Computed values

wurtzite GaN in P63mc, P on N's site next to interstitial H, charge 0, spin 1/2, about Cs symmetry, nucleus: Ga with 4 N at 1.95 to 1.97 Å and 1 H at 2.22 Å, 2.22 Å from the atom with the most spin, mean of 2 alike by HSE06 (remark: this charge is never the stable one) => ⁶⁹Ga quadrupole coupling constant 4.83 MHz, EFG asymmetry parameter η 0.10, local spin population from Voronoi analysis 0.008 electrons, atomic s spin population ρs (PAW sphere) -0.002 electrons, atomic p spin population ρp (PAW sphere) 0.001 electrons, atomic d spin population ρd (PAW sphere) 0.009 electrons